| formula | symmetry | system | functional | remark | surface energy γ [J m-2] |
|---|---|---|---|---|---|
| ZrGaSb | I4/mmm | (001) surface | r2SCAN | - | 0.39 |
| BaLaIr4Sn4 | P4mm, tetragonal | (001)-oriented surface, alternate slab termination | PBE | - | 0.88 |
| lutetium oxychloride | P4/nmm, tetragonal | (001)-oriented surface | r²SCAN+rVV10 | - | 0.29 |
| Nb3P4S3 | Im-3m, cubic | (111)-oriented surface | r2SCAN | - | 0.70 |
| RhBe3 | Pm-3m, cubic | (111)-oriented surface | PBE | - | 1.58 |
| PbHfO4 | P2/c, monoclinic | (120)-oriented surface | r²SCAN+rVV10 | - | 1.47 |
| Sc6F11 | R-3m | (01-12) surface | r²SCAN+rVV10 | - | 0.26 |
| SrPd5 | P6/mmm, hexagonal | (21-30)-oriented surface | r2SCAN | - | 1.39 |
| Ba3NPo | Pm-3m | (110) surface | r²SCAN+rVV10 | - | 0.34 |
| ψ-Au3In2 | - | (10-11)-oriented surface | r²SCAN+rVV10 | - | 0.96 |
| RaBaPt2P2 | P-3m1 | (10-12) surface | r2SCAN | - | 0.60 |
| Pd3Pb | Pm-3m, cubic | (221)-oriented surface | PBE | - | 1.08 |
| Os2TlP2 | I4/mmm, tetragonal | (001)-oriented surface | r²SCAN+rVV10 | - | 0.37 |
| AgPb2Se6 | I4/mcm | (001) surface | r²SCAN+rVV10 | - | 0.40 |
| NiSe2 | Fd-3m | (110) surface, no spin | r²SCAN+rVV10 | - | 0.72 |
| NaSr2Pd2 | Immm | (011) surface | r2SCAN | - | 0.49 |
| NaLiPtSn | F-43m | (110) surface | r2SCAN | - | 0.55 |
| CaRh2B2 | Fddd, orthorhombic | (111)-oriented surface | r²SCAN+rVV10 | - | 1.67 |
| LaYIr2 | Pmmn, orthorhombic | (001)-oriented surface | PBE | - | 0.62 |
| KPt | P6_3/mmc, hexagonal | (11-20)-oriented surface | PBE | perhaps lowered by a distortion | 0.34 |
| BaLaSnS | Cmcm, orthorhombic | (010)-oriented surface | r2SCAN | - | 0.39 |
| Zr5Ga4 | P6_3/mcm, hexagonal | (10-10)-oriented surface | r2SCAN | - | 1.63 |
| HfPdAg | I4mm | (110) surface | r2SCAN | - | 1.60 |
| La3PtGe2 | Pnma, orthorhombic | (100)-oriented surface | r2SCAN | - | 0.97 |